Calculated properties

Formula	Space group	Case	Functional	Remark	Substitution energy [eV]
HfTiSbP	P63mc	Cl substituting for P, 1 in 8	MACE-MPA-0 (machine-learned potential)	-	2.01
RuPd<sub>2</sub>NiGe<sub>2</sub>	P-4m2, #115	Mn substituting for Ru (Mn<sub>Ru</sub>), 1/4 substitution	r²SCAN	doubtful: it includes the strain energy of another functional's geometry	-0.70
InGaAlSb<sub>3</sub>	P3m1, #156	Pb substituting for In (Pb<sub>In</sub>), ε<sub>biaxial</sub> = +1%, strain plane (0001) in the ordered-cell basis, doping level 1/4	AM05	doubtful: it includes the strain energy of another functional's geometry	0.86
Ge<sub>7</sub>Si<sub>5</sub>	R3, #146	As substituting for Si (As<sub>Si</sub>) (site 1 of 5), 1/10 substitution	PET-OMAD-S (machine-learned potential)	-	0.40
galena (PbS)	-	Te substituting for S (Te<sub>S</sub>), 1/16 substitution	GGA-PBE	-	0.66
Ge3Si3N8	P-6	S substituting for N (next to 1 Ge and 2 Si), 1 in 24	revPBE	doubtful: it includes the strain energy of another functional's geometry	3.70
Hf<sub>3</sub>TiAl<sub>2</sub>C<sub>2</sub>	P3m1, #156	Zr substituting for Ti (Zr<sub>Ti</sub>), 1/4 substitution	r²SCAN	-	-0.08
InBr	Cmcm	S substituting for Br, 1 in 12	LDA	doubtful: it includes the strain energy of another functional's geometry	0.81
Ga<sub>4</sub>Se<sub>3</sub>S	P3m1, #156	Hg substituting for Ga (Hg<sub>Ga</sub>) (site 1 of 4), 1/16 substitution	PET-OMat-S+D3(BJ) (machine-learned potential)	-	1.44
WMoO<sub>6</sub>	P4cc, #103	Ta substituting for Mo (Ta<sub>Mo</sub>), 1/4 substitution	GGA-PBE	-	-1.32
InAlPAs	Pmm2, #25	Sn substituting for Al (Sn<sub>Al</sub>), 1/8 substitution	PET-OMat-S (machine-learned potential)	-	1.24
Mg<sub>2</sub>Zn<sub>4</sub>S<sub>3</sub>Te<sub>3</sub>	Cm, #8	Au substituting for Zn (Au<sub>Zn</sub>) (next to 1 S and 3 Te), 1/12 substitution	PET-MAD-S 1.6 (machine-learned potential)	-	1.67
C15 HfMo<sub>2</sub>	-	Ti substituting for Mo (Ti<sub>Mo</sub>), 1/16 substitution	GGA-PBEsol	-	-0.03
PbSnTe<sub>2</sub>	P4/mmm, #123	Bi substituting for Te (Bi<sub>Te</sub>) (next to 2 Pb and 4 Sn), 1/16 substitution	vdW-DF2	doubtful: it includes the strain energy of another functional's geometry	1.50
LiAlPI	R3m, #160	Hg substituting for Li (Hg<sub>Li</sub>), 1/7 substitution	PET-MAD-S 1.6 (machine-learned potential)	-	0.16
rock salt ZrN	Fm-3m, #225	O substituting for N (O<sub>N</sub>), 1/16 substitution	GGA-PBE	-	-1.50
Ga<sub>2</sub>AlAs<sub>3</sub>	Cm, #8	Zn substituting for Ga (Zn<sub>Ga</sub>), 1/10 substitution	PET-OMAD-S+D3(BJ) (machine-learned potential)	-	0.65
InN	F-43m, #216	Ge substituting for N (Ge<sub>N</sub>), 1/16 substitution	r²SCAN	-	3.02
SnGeSiN4	Pm	Bi substituting for Ge (site 2 of 2), 1 in 4	r²SCAN	doubtful: it includes the strain energy of another functional's geometry	3.32
In2Ga3AlSb6	P3m1	Ge substituting for Sb (site 6 of 6), 1 in 18	r²SCAN	-	0.79
cubic perovskite CsCdF3	Pm-3m	In substituting for Cd, 1 in 7	MACE-MPA-0 (machine-learned potential)	-	-0.88
Ti2Ag	I4/mmm	Au substituting for Ag, 1 in 9	GGA-PBE	doubtful: it includes the strain energy of another functional's geometry	-0.91
HfZrSi<sub>2</sub>O<sub>8</sub>	I-4m2, #119	B substituting for Si (B<sub>Si</sub>) (site 1 of 2), 1/6 substitution	GGA-PBE	doubtful: it includes the strain energy of another functional's geometry	3.71
Mg<sub>2</sub>TiSiO<sub>6</sub>	R3, #146	Bi substituting for Ti (Bi<sub>Ti</sub>), 1/4 substitution	PET-OMat-S (machine-learned potential)	-	7.58